DFT results

r²SCAN run on InGaZnO4 in a low-density amorphous state at 5.24 g/cm³, O atom (bonded to 2 Ga and 1 Zn; to 2 Ga and 2 Zn without the defect; 2.93 Å from the defect) at interstitial H (charge +1; as a hydroxyl; nearest metals Zn at 2.6 Å, Zn at 2.6 Å, In at 2.8 Å, In at 2.9 Å and Ga at 3.2 Å) (remark: such values missed their lab check; a learned potential made the glass) finished: quadrupole coupling C_Q of ¹⁷O = 5.79 MHz, field-gradient asymmetry η = 0.55